Simulation summary

glassy SrTiO3, reaction Ti-O + H2 → Ti-H + H-O of one molecule with one Ti-O bond, at one 1.84 Å bond picked for a low product, with the attacked Ti bonded to 5 O, and the leaving O to 1 Ti and 4 Sr at angles of 89°, 95°, 105° and 159° to the bond | transition-state theory on r2SCAN+rVV10 (remark: not checked against measurements; a learned potential made the glass; other bonds change too; reducing the cations instead may be far more favourable; includes the molecule's move from another atom, where it may react more easily; the attacked bond doesn't fully break; no tunnelling or back reaction) | common logarithm of the preexponential factor A in s⁻¹ (T = 25 °C, zero-point contribution included) 13.4 | common logarithm of the preexponential factor A in s⁻¹ (T = 400 °C, zero-point contribution included) 13.0 | common logarithm of the preexponential factor A in s⁻¹ (T = 900 °C, zero-point contribution included) 12.8
the reaction Mo((CH3)3CN)2(N(CH3)2)2* → Mo((CH3)3CN)(N(CH3)2)2* + (CH3)3CN* on Mo(321) precovered with 9.0 NH per nm², 1.67 nm² cell | harmonic transition-state theory on r2SCAN+rVV10//rev-vdW-DF2 (remark: the same calculation in rev-vdW-DF2 missed its lab check on clean surfaces' barriers; the barrier may be far too high, as the path may not begin at the reactant's lowest pose; the layer rearranges into a higher form than its reference, and a lower one may exist; the search may have missed a lower arrangement of the layer; DFT didn't follow the whole path; may be too fast, as any rise to the separated fragments isn't counted) | log10 of the probability of reaction per impinging gas molecule at 300 °C, provided the layer does not block it -10.7
4H-SiC, Si-site vanadium, most stable configuration of each charge state | HSE06 (remark: not checked against measurements) | trap level Et − Ev (0/−1) 1.98 eV | shift per unit pressure of the (0/-1) defect level measured from the valence band edge, ET − EV 16 meV/GPa | d[EC − ε(0/-1)]/dP -13 meV/GPa
monoclinic HfO2(001) sandwiched between Ti3AlC(001) electrodes, Ti atom (bonded to 1 N at 2.08 Å, 1 O at 2.47 Å and 4 Al at 2.73 to 3.03 Å; bonded to the added N; in the electrode's outer plane) at N on C's site (2.1 Å into the electrode from the electrode's outer plane) in a stack | PBEsol ΔSCF on r2SCAN geometries (remark: atoms' shifts narrowly missed their lab check; one small model of the interface; the stack's own moments are left out) | Ti 2p3/2 BE (vs. EF, calibrated to one measured line) 454.78 eV | Ti 2p core-level shift (CLS) referenced to the mean binding energy within the electrode in the absence of the defect 0.20 eV | initial-state term of the Ti 2p XPS chemical shift, measured from the mean peak position within the electrode of the model without the defect 0.48 eV | Ti 2p BE shift due to core-hole screening, relative to the mean line inside the electrode with the defect absent -0.28 eV